{"compound": "hydroxylated m-ZrO₂(001) with 7.5 bridging OH/nm²", "system": "band of the bend of OH bonded to two Zr (the highest in wavenumber of 4 such; 3 modes per cell) at the reacting site before the step O-H* + SiMe3(NMe2) → O-SiMe3* + HNMe2, 1.1 nm² supercell", "method": "PBEsol", "remark": "not checked against measurements", "infrared intensity (per cell, field normal to the surface) [km/mol]": 3.6}
{"compound": "one boron atom introduced into the amorphous Ti₄₂Si₈N₅₀ structure", "system": "mean over sampled cells, zero-point vibrations neglected", "method": "r2SCAN", "remark": "not checked against measurements; a most stable site has a host atom moved to another place, and a lower one may have been missed; the glass itself settled at a site, which makes this unsure; a cell of the glass isn't fully settled; the settled glass's own saddles weren't calculated, which makes the barrier unsure; an unconverged hop may be higher; for H in metallic glasses such barriers are mostly above the measured ones; a learned potential made the glass", "activation energy of diffusion [eV]": 3.16}
{"compound": "Co_6 on single-layer MoTe₂", "system": "lowest-lying isomer found, unreacted with the support", "method": "HSE06+D3(BJ)//r2SCAN+rVV10", "remark": "the same calculation in r2SCAN+rVV10 missed its lab check; an atom lies within the surface; includes the cost of raising sunken adatoms to the surface; a larger cell may hold a lower, longer shape; rests on an intact structure that is metastable against reacting with the surface; the flat form isn't level", "binding energy per atom against isolated adatoms (positive if bound) [eV]": -0.42}
{"compound": "amorphous In2O3", "system": "hydroxyl's O at interstitial H (charge +1)", "method": "r2SCAN with half a core hole", "remark": "such values missed their lab check; a learned potential made the glass; some sites aren't minima in HSE06; some sites include a lasting rearrangement of the glass", "shift of the onset of the O K-edge absorption (relative to the same atom without the defect, mean over 29 sites) [eV]": 2.25, "shift of the onset of the O K-edge absorption (relative to the same atom without the defect, lowest of 29 sites) [eV]": 1.48, "shift of the onset of the O K-edge absorption (relative to the same atom without the defect, highest of 29 sites) [eV]": 2.85, "scatter (1σ) of the shift of the onset of the O K-edge absorption (over 29 sites) [eV]": 0.34, "shift of the onset of the O K-edge absorption (relative to the same atom without the defect, mean over the 6 sites where it's bonded to 2 In) [eV]": 2.03, "shift of the onset of the O K-edge absorption (relative to the same atom without the defect, mean over the 22 sites where it's bonded to 3 In) [eV]": 2.31}
{"compound": "aqueous conversion of [In(C3H4N2)2(OH)(H2O)3]²⁺ (octahedral, singlet, ligand bound by 2 ring N, protonated at ring N ×2) to [In(C3H4N2)2(OH)(H2O)4]²⁺ (pentagonal bipyramidal, singlet, ligand bound by 2 ring N, protonated at ring N ×2)", "system": "balanced by liquid water; ligand, in any protonation state: imidazole", "method": "ωB97M-V/SMD//B3LYP-D4 with 12 explicit outer waters and a learned potential's vibrations", "remark": "not checked against measurements; unsure by about 10 kJ/mol; a structure keeps a stray imaginary mode", "standard Gibbs energy change at 25 °C [kJ/mol]": 20.0}
{"compound": "rutile TiO₂", "system": "Pd_Ti center, charge +2, spin 1, about Cs symmetry, nucleus: O with 3 Ti at 1.93 to 2.10 Å, 2.69 Å from the atom with the most spin", "method": "r2SCAN on HSE06 geometries", "remark": "a lower, rearranged state exists", "quadrupole coupling eQVzz/h of ¹⁷O [MHz]": -1.60, "net spin on the atom (in its Voronoi cell) [electrons]": 0.087}
{"compound": "pre-reactive complex for the protonolysis reaction Mo(NH₂)₃Cl₂ + NH₃ → Mo(NH₂)₄Cl + HCl in the gas phase", "system": "2S+1 = 2", "method": "ωB97X-D3(BJ)", "Mo-Cl distance (bond that the reaction breaks) [Å]": 2.36, "Mo-Cl Mayer bond order (bond that the reaction breaks)": 0.96, "H-N distance (bond that the reaction breaks) [Å]": 1.01, "H-N Mayer bond order (bond that the reaction breaks)": 0.96, "Mo-N distance (bond that the reaction forms) [Å]": 2.36, "Mo-N Mayer bond order (bond that the reaction forms)": 0.38}
{"compound": "B1 MgO", "system": "(Ti_Mg + Na_Mg) complex, charge -1, spin 1, about C2v symmetry, nucleus: Ti with 6 O at 2.13 to 2.20 Å, part of the defect and with the most spin", "method": "PBEsol on HSE06 geometries", "remark": "not checked against measurements", "quadrupole coupling eQVzz/h of ⁴⁷Ti [MHz]": -34.5}
{"compound": "HBr on clean Ni(100)", "system": "undissociated, 1.04 molecules/nm²", "method": "r2SCAN+rVV10", "remark": "at best metastable, as a reacted form is lower in r2SCAN+rVV10", "deformation energy of the surface [eV]": 0.05, "deformation energy of the adsorbate [eV]": 0.01, "interaction energy of the deformed adsorbate and surface [eV]": -0.62, "nonlocal dispersion term of the adsorption energy [eV]": -0.20, "zero-point energy change on adsorption [eV]": 0.01, "highest harmonic wavenumber of the adsorbate [cm-1]": 2354}
{"compound": "bare Pt(111)", "system": "ordered monolayer of the carboxylic acid C13H26O2 (R-COOH → RCOO* + ½ H2, R = dodecyl), 3.75 molecules per nm², 1 per cell", "method": "rev-vdW-DF2", "remark": "this kind of calculation missed its lab check; such tilts were far too large", "tilt of the tails from the surface normal [degrees]": 50}
{"compound": "InGaZnO₄", "space_group": "P2/m, no. 10", "system": "(Zn_Ga + N_O) complex, cations ordered, O site, first shell of 1 Ga + 3 In with mean distance 2.15 Å, m_tot = 1 μB at q = +3 and 2 μB at q = +2, metastable (not lowest-energy) state at q = +2", "method": "DD-r2SCAN", "remark": "it has rearranged away from the named sites; an unsure charge correction; from an extrapolated curve; such values missed their lab check", "relaxation energy (charge +2, from the geometry of charge +3) [eV]": 0.96, "Huang Rhys factor (charge +2, from the geometry of charge +3)": 39}
{"compound": "amorphous HfO2 on amorphous In2O3", "system": "In atom (bonded to 6 O at 2.11 to 2.32 Å; 4.3 Å from the defect's centre; 2.1 Å into the amorphous In2O3 from the interface) at an In vacancy with added 3 H (charge +6; 3.0 Å into the amorphous In2O3 from the interface) in a stack", "method": "PBEsol ΔSCF on HSE06 geometries", "remark": "atoms' shifts narrowly missed their lab check; one small model of the interface; includes a wider rearrangement of the stack; an unsure alignment", "core-level In 3d binding-energy shift (relative to the mean line inside the amorphous In2O3 without the defect) [eV]": 0.47, "initial-state part of the In 3d shift (relative to the mean line inside the amorphous In2O3 without the defect) [eV]": 0.43, "final-state (screening) part of the In 3d shift (relative to the mean line inside the amorphous In2O3 without the defect) [eV]": 0.04}